Task: estimate the DFT (r2SCAN) result for Mg3Pd6Ag2Au (C2/m) (+1.6% biaxial strain in the (001) plane, other dimensions held).
Answer: near-Fermi-level density of states (DOS, window half-width ≈ 0.4 eV) 0.324 states/eV per atom, energy relative to the unstrained structure 7.268 meV atom⁻¹ and average in-plane normal stress (+ tensile, − compressive) 4.395 GPa